Computed values

| Compound | Symmetry | Functional | 4p orbital population per Ge atom (occupied states) | Ge 4p-band center vs. E_F (occupied states) [eV] |
|---|---|---|---|---|
| Ti2ZrGe | No. 63 | DFT-r2SCAN | 3.3 | -2.79 |